Task: estimate the WC result for CeSn (space group Pm-3m) (remark: doubtful: it includes the strain energy of another functional's geometry).
Answer: energy relative to the I41/amd structure 66.79 meV/atom

Task: estimate the MACE-MPA-0+D3(BJ) (machine-learned potential) result for silicon(IV) oxide (space group I4$_1$/amd) (optimized from the anatase prototype).
Answer: energy relative to the I41/amd structure 125.1 meV/atom

Task: estimate the RPA@r2SCAN result for yttrium disilicide (space group Fm-3m).
Answer: energy relative to the I41/amd structure 795.4 meV/atom

Task: estimate the HSE result for IrPt (space group R-3m) (remark: doubtful: it includes the strain energy of another functional's geometry).
Answer: energy relative to the I41/amd structure 26.76 meV/atom